{"formula": "HfZrC2", "sg": "R-3m", "case": "F substituting for C, 12.5% F", "xc": "DFT (PBE)", "unit cell dimension a [Å]": 3.316, "lattice parameter c [Å]": 16.25, "mean distance between the dopant and its 6 nearest neighbours [Å]": 2.441, "relative change in mean atomic volume [%]": 0.757}
{"formula": "rhombohedral Mg2PCl", "sg": "R3m", "xc": "DFT (PBE)", "unit cell dimension a [Å]": 4.251, "lattice parameter c [Å]": 19.94}
{"formula": "orthorhombic Ti3HfO8", "sg": "C222", "xc": "DFT (PBEsol)", "unit cell dimension a [Å]": 5.397, "b-axis lattice constant [Å]": 9.840, "lattice parameter c [Å]": 5.403}
{"formula": "Na3As-type Na3P", "xc": "DFT (PBE)", "unit cell dimension a [Å]": 4.969, "lattice parameter c [Å]": 8.844, "mass per unit volume [g/cm^3]": 1.755, "average nearest-neighbor distance [Å]": 2.891, "shortest interatomic distance d_min [Å]": 2.869, "measured": "a = 4.99, c = 8.815 Å (Na3As type), density 1.74 g/cm³ (Na3As type, 298 K)"}
{"formula": "NaBiTe2", "sg": "R-3m", "xc": "DFT (PBE)", "unit cell dimension a [Å]": 4.510, "lattice parameter c [Å]": 22.91}
{"formula": "rhombohedral ZnMgO2", "sg": "R-3m", "case": "Bi(Zn) defect, 1 out of 8", "xc": "DFT (r2SCAN)", "unit cell dimension a [Å]": 3.048, "lattice parameter c [Å]": 30.23, "mean distance between the dopant and its 6 nearest neighbours [Å]": 2.334, "relative change in mean atomic volume [%]": 6.631}
{"formula": "trigonal VNbC", "sg": "P3m1", "xc": "DFT (r2SCAN)", "unit cell dimension a [Å]": 3.018, "lattice parameter c [Å]": 4.754}
{"formula": "TiNb2TaC4", "sg": "P2/m", "xc": "DFT (r2SCAN)", "unit cell dimension a [Å]": 5.438, "b-axis lattice constant [Å]": 3.141, "lattice parameter c [Å]": 5.450}
{"formula": "orthorhombic Sn3Ba5", "sg": "Fmmm", "case": "As(Sn) defect (8-fold site), 1 out of 12", "xc": "DFT (PBEsol)", "unit cell dimension a [Å]": 12.51, "b-axis lattice constant [Å]": 12.49, "lattice parameter c [Å]": 16.75, "mean distance between the dopant and its 8 nearest neighbours [Å]": 3.555, "relative change in mean atomic volume [%]": -1.699}
{"formula": "trigonal MoWN2", "sg": "P3m1", "case": "F(N) defect (site 2 of 4), 1 out of 16", "xc": "DFT (PBE)", "unit cell dimension a [Å]": 2.877, "lattice parameter c [Å]": 11.59, "mean distance between the dopant and its 6 nearest neighbours [Å]": 2.389, "relative change in mean atomic volume [%]": 1.971}
{"formula": "orthorhombic Sn3MgO4", "sg": "Amm2", "xc": "PBE+D3(BJ)", "unit cell dimension a [Å]": 3.895, "b-axis lattice constant [Å]": 7.511, "lattice parameter c [Å]": 9.396, "mass per unit volume [g/cm^3]": 5.369, "average nearest-neighbor distance [Å]": 2.107, "mean interlayer d-spacing [Å]": 4.698}
{"formula": "orthorhombic VNb2N3", "sg": "Pmn2_1", "xc": "DFT (PBE)", "unit cell dimension a [Å]": 2.909, "b-axis lattice constant [Å]": 8.427, "lattice parameter c [Å]": 5.007}
{"formula": "tetragonal Ga2Hf", "sg": "I4_1/amd", "xc": "DFT (PBEsol)", "unit cell dimension a [Å]": 4.006, "lattice parameter c [Å]": 25.21, "mass per unit volume [g/cm^3]": 10.44, "average nearest-neighbor distance [Å]": 2.748, "shortest interatomic distance d_min [Å]": 2.735, "measured": "a = 4.046, c = 25.446 Å (Ga2Hf type)"}
{"formula": "NaCu7O4", "sg": "C2/m", "case": "N substituting for O (4-fold site), 1 in 8", "xc": "DFT (PBEsol)", "unit cell dimension a [Å]": 6.360, "b-axis lattice constant [Å]": 5.848, "lattice parameter c [Å]": 8.607, "mean distance between the dopant and its 4 nearest neighbours [Å]": 1.802, "relative change in mean atomic volume [%]": -0.467}
{"formula": "FeB-type LaSi", "case": "As(Si) defect, 1 out of 16", "xc": "DFT (PBEsol)", "unit cell dimension a [Å]": 8.344, "b-axis lattice constant [Å]": 3.976, "lattice parameter c [Å]": 5.982, "mean distance between the dopant and its 2 nearest neighbours [Å]": 2.694, "relative change in mean atomic volume [%]": 0.198}
{"formula": "NbSi2", "sg": "P3212", "xc": "DFT (PBE)", "unit cell dimension a [Å]": 4.811, "lattice parameter c [Å]": 6.609}
{"formula": "triclinic SnGeCSi5", "sg": "P1", "case": "Al(Ge) defect, 1 out of 4", "xc": "DFT (r2SCAN)", "unit cell dimension a [Å]": 3.704, "b-axis lattice constant [Å]": 6.630, "lattice parameter c [Å]": 6.576, "mean distance between the dopant and its 4 nearest neighbours [Å]": 2.471, "relative change in mean atomic volume [%]": -0.040}
{"formula": "Si4GeC3", "sg": "P-43m", "case": "N substituting for Ge, 12.5% N", "xc": "DFT (PBE)", "unit cell dimension a [Å]": 4.640, "mean distance between the dopant and its 4 nearest neighbours [Å]": 1.954, "relative change in mean atomic volume [%]": -2.809}
{"formula": "Hf4TiS10", "sg": "P-1", "xc": "PBE+D3(BJ)", "unit cell dimension a [Å]": 3.567, "b-axis lattice constant [Å]": 5.716, "lattice parameter c [Å]": 15.52}
{"formula": "cubic AlSb", "case": "Ga(Al) defect, 1 out of 16", "xc": "DFT (PBEsol)", "unit cell dimension a [Å]": 6.165, "mean distance between the dopant and its 4 nearest neighbours [Å]": 2.655, "relative change in mean atomic volume [%]": -0.158}
{"formula": "rhombohedral In2O3", "case": "Ga(In) defect, 12.5% Ga-doped", "xc": "DFT (PBE)", "unit cell dimension a [Å]": 5.517, "lattice parameter c [Å]": 14.63, "mean distance between the dopant and its 6 nearest neighbours [Å]": 2.077, "relative change in mean atomic volume [%]": -3.187}
{"formula": "orthorhombic TiGeSi", "sg": "Fdd2", "xc": "DFT (r2SCAN)", "unit cell dimension a [Å]": 4.904, "b-axis lattice constant [Å]": 8.642, "lattice parameter c [Å]": 8.429}
{"formula": "monoclinic AlGa2In3N6", "sg": "Cm", "case": "C(N) defect (site 6 of 6), 16.7% C-doped", "xc": "DFT (PBEsol)", "unit cell dimension a [Å]": 12.27, "b-axis lattice constant [Å]": 3.347, "lattice parameter c [Å]": 8.101, "mean distance between the dopant and its 4 nearest neighbours [Å]": 2.071, "relative change in mean atomic volume [%]": 1.494}
{"formula": "rhombohedral Al2AsSb", "sg": "R3m", "xc": "DFT (PBE)", "unit cell dimension a [Å]": 4.229, "lattice parameter c [Å]": 20.77}
{"formula": "Ga2NP", "sg": "P3m1", "case": "S substituting for N, 1 in 9", "xc": "DFT (PBE)", "unit cell dimension a [Å]": 3.621, "lattice parameter c [Å]": 5.908, "mean distance between the dopant and its 4 nearest neighbours [Å]": 2.488, "relative change in mean atomic volume [%]": 3.975}
{"formula": "tetragonal Al2FeMo3", "sg": "P4mm", "xc": "DFT (PBEsol)", "unit cell dimension a [Å]": 3.092, "lattice parameter c [Å]": 8.902, "mass per unit volume [g/cm^3]": 7.758, "average nearest-neighbor distance [Å]": 2.593, "average distance between Fe and its 14 nearest neighbours [Å]": 2.779}
{"formula": "rhombohedral In2PSb", "sg": "R3m", "xc": "DFT (PBE)", "unit cell dimension a [Å]": 4.435, "lattice parameter c [Å]": 21.84, "mass per unit volume [g/cm^3]": 5.118, "average nearest-neighbor distance [Å]": 2.651, "shortest interatomic distance d_min [Å]": 2.575}
{"formula": "rhombohedral PbGe", "sg": "R-3m", "xc": "DFT-LDA", "unit cell dimension a [Å]": 3.387, "lattice parameter c [Å]": 30.98, "mass per unit volume [g/cm^3]": 9.056, "average nearest-neighbor distance [Å]": 2.682, "shortest interatomic distance d_min [Å]": 2.512}
{"formula": "TaNbN2", "sg": "Pmm2", "case": "C substituting for N (next to 4 Nb and 2 Ta), 12.5% C", "xc": "DFT (PBEsol)", "unit cell dimension a [Å]": 2.859, "b-axis lattice constant [Å]": 2.941, "lattice parameter c [Å]": 5.097, "mean distance between the dopant and its 6 nearest neighbours [Å]": 2.214, "relative change in mean atomic volume [%]": 0.576}
{"formula": "trigonal Mo2SSe3", "sg": "P3m1", "case": "W(Mo) defect (next to 6 Se), 1 out of 8", "xc": "PBE+D3(BJ)", "unit cell dimension a [Å]": 3.245, "lattice parameter c [Å]": 12.56, "mean distance between the dopant and its 6 nearest neighbours [Å]": 2.525, "relative change in mean atomic volume [%]": 0.089}
{"formula": "orthorhombic AlSc7N8", "sg": "Cmmm", "xc": "DFT-LDA", "unit cell dimension a [Å]": 6.208, "b-axis lattice constant [Å]": 17.59, "lattice parameter c [Å]": 3.109}
{"formula": "trigonal Al2InSrSb", "sg": "P3m1", "case": "Sn(In) defect, 25% Sn-doped", "xc": "DFT (PBEsol)", "unit cell dimension a [Å]": 4.569, "lattice parameter c [Å]": 7.662, "mean distance between the dopant and its 4 nearest neighbours [Å]": 2.744, "relative change in mean atomic volume [%]": 0.149}